First-principles data

Task: estimate the DFT-HSE06 result for Mn substituting for La in hexagonal lanthanum sesquioxide (charge 0, spin 2, about C1 symmetry, nucleus: La with 7 O at 2.36 to 2.75 Å, 4.03 Å from the atom with the most spin, mean of 2 alike) (remark: hardly checked against measurements for such a metal; the isotropic part lacks core polarization).
Answer: smallest-magnitude principal value of the ¹³⁹La hyperfine tensor 1.90 MHz, middle eigenvalue of the ¹³⁹La hyperfine interaction tensor (ordered by absolute value) 2.20 MHz and largest-magnitude principal value of the ¹³⁹La hyperfine tensor 3.32 MHz